{"formula": "AcAgHg2F8", "sg": "I-4m2, No. 119", "xc": "r²SCAN", "hole mass (in the ab plane) [m_e]": 26}
{"formula": "AgSbS3", "sg": "R-3, No. 148", "xc": "r2SCAN+rVV10", "hole mass (in the ab plane) [m_e]": 0.58, "hole mass (along c) [m_e]": 6.6}
{"formula": "CuTiF6", "sg": "P-1, No. 2", "xc": "r²SCAN", "hole mass (at 28° from the normal to the bc plane) [m_e]": 9.6, "hole mass (at 8° from c) [m_e]": 22}
{"formula": "C16H20MnN2O18", "sg": "P-1, No. 2", "xc": "r2SCAN+U+rVV10", "hole mass (along c) [m_e]": 8.4}
{"formula": "Sr2Ti3O8", "sg": "C2/m, No. 12", "xc": "r²SCAN", "hole mass (along b) [m_e]": 1.5, "hole mass (at 6° from c) [m_e]": 2.7, "hole mass (at 6° from the normal to the bc plane) [m_e]": 17}
{"formula": "C19H16N2O2S", "sg": "P-1, No. 2", "xc": "r2SCAN+rVV10", "hole mass (at 22° from the normal to the bc plane) [m_e]": 2.6, "hole mass (at 11° from b) [m_e]": 6.9, "hole mass (at 4° from the normal to the ab plane) [m_e]": 43}
{"formula": "AcS2", "sg": "P21/c, No. 14", "xc": "r2SCAN+rVV10", "hole mass (along c) [m_e]": 0.37, "hole mass (along b) [m_e]": 0.55, "hole mass (along a) [m_e]": 5.7}
{"formula": "KSr4(BO3)3", "sg": "Ama2", "xc": "r²SCAN", "hole mass (along a) [m_e]": 5.0, "hole mass (along c) [m_e]": 12, "hole mass (along b) [m_e]": 30}